At the r2SCAN meta-GGA level, CoLa₂O₆Ti (Fm3̄m) (at p = 8 GPa) (remark: doubtful: the run may have ended in a false, metastable or unconverged electronic or spin state) shows a net magnetic moment μ of 0.3 μ_B/atom.
According to GGA-PBE, Zr2Hf3N5 (R-3m) has a mass per unit volume of 11.04 g/cm3, an average distance from each atom to its closest neighbor of 2.266 Å, a length of lattice vector a of 3.224 Å, a unit cell dimension c of 39.49 Å and a Hf-site bond length averaged over the 6 nearest neighbours of 2.266 Å.
At the GGA-PBEsol level, ordered NiGe₀.₁₂₅Si₀.₈₇₅ (Cm) ((001) plane strained biaxially by -0.5%) shows a cell volume per atom of 12 A^3/atom.
According to MACE-MPA-0 (machine-learned potential), Nb₂O₁₀SbTa (Pm) has a K0 of 161 GPa.
According to HSE06@PBE, AlGaIn₄N₆ (Cm) (uniaxial strain ∥ [001]: +1%) has a computed direct gap Eg,dir of 1.314 eV.
According to GGA-PBEsol, Al₆C₁₀Hf₃V₃ (P3̄m1) ((0001) plane strained biaxially by -0.75%) has a length of lattice vector a of 3.230 Å, a unit cell dimension c of 26.03 Å, a mass per unit volume of 6.851 g/cm3, an average distance from each atom to its closest neighbor of 2.053 Å, a distance from hafnium to the closest atom in its first coordination shell of 2.250 Å and a largest Hf–ligand distance in the first coordination shell of 2.393 Å.
According to DFT-LDA, Ti4Co7Ge6 (Im-3m) (on the lattice of Zr4Co7Ge6) has a computed energy gap of 0.0 eV.
According to PET-OMAD-S (machine-learned potential), Sr3Hg (Fm-3m) (on the lattice of Sr3In) has a lowest zone-centre optic mode frequency (negative when imaginary) of 18.21 cm^-1.
At the PBE+D3(BJ) level, β-CuI (P3̄m1) shows a computed energy gap of 1.6 eV. As measured, CuI (F-43m) has a band gap of 3.0 eV.
At the GFN1-xTB (tight binding) level, NbS₈W₃ (P6̄m2) (under biaxial strain of +3% in the (0001) plane, other dimensions fixed) shows a D(E) averaged from about 0.4 eV below to about 0.4 eV above EF of 0.261 states/eV per atom, an elastic strain energy of 20.04 meV atom⁻¹ and a mean in-plane stress σ∥ (positive = tensile) of 5.869 GPa.
At the PET-OMat-S (machine-learned potential) level, CNNbTa (Pmm2) (under biaxial strain of +2.4% in the (010) plane, other dimensions fixed) shows an elastic strain energy of 29.93 meV atom⁻¹ and a mean in-plane stress σ∥ (positive = tensile) of 16.68 GPa.
At the GGA-PBEsol level, a two-dimensional structure of Cl₃Cr₂F₃ (+1.6% in-plane uniaxial strain perpendicular to the shortest lattice vector) shows a computed energy gap of 1.4 eV.